{"compound": "RuSc4Zr", "space_group": "P4/mmm", "method": "r2SCAN", "resistivity times mean free path along worst axis [×10⁻¹⁶ Ω m²]": 27.7}
{"compound": "Ga2InPd9", "space_group": "P4/mmm", "method": "r2SCAN", "resistivity times mean free path along worst axis [×10⁻¹⁶ Ω m²]": 12.0}
{"compound": "Hf3TiBi4", "space_group": "Pmmn", "method": "r2SCAN+rVV10", "resistivity times mean free path along worst axis [×10⁻¹⁶ Ω m²]": 30.0}
{"compound": "Au3CaSn3", "space_group": "P21/m", "method": "r2SCAN", "resistivity times mean free path along worst axis [×10⁻¹⁶ Ω m²]": 33.7}
{"compound": "Mn2PdPt", "space_group": "I4/mmm", "method": "r2SCAN", "resistivity times mean free path along worst axis [×10⁻¹⁶ Ω m²]": 49.9}
{"compound": "V3WZr2", "space_group": "R-3m", "method": "r2SCAN", "resistivity times mean free path along worst axis [×10⁻¹⁶ Ω m²]": 10.7, "spin polarisation of current [%]": 4}
{"compound": "Rh5SbZr2", "space_group": "Pbam", "method": "r2SCAN", "resistivity times mean free path along worst axis [×10⁻¹⁶ Ω m²]": 408}
{"compound": "Ag3SeS", "space_group": "C2/m", "method": "r2SCAN", "resistivity times mean free path along worst axis [×10⁻¹⁶ Ω m²]": 162}
{"compound": "Nb3V", "space_group": "Cmcm", "method": "r2SCAN", "resistivity times mean free path along worst axis [×10⁻¹⁶ Ω m²]": 12.8}
{"compound": "Al3Hf3IrPd2", "space_group": "P-62m", "method": "r2SCAN", "resistivity times mean free path along worst axis [×10⁻¹⁶ Ω m²]": 41.7}
{"compound": "BaCuSb3", "space_group": "Cmcm", "method": "r2SCAN+rVV10", "resistivity times mean free path along worst axis [×10⁻¹⁶ Ω m²]": 167}
{"compound": "Mg3Pd2RhY3", "space_group": "P-62m", "method": "r2SCAN", "resistivity times mean free path along worst axis [×10⁻¹⁶ Ω m²]": 29.9}